Simulation summary

Within DFT (PBEsol), Ba2I3Br (P-3m1) is found to have a volume of 37.6 Å³ per atom.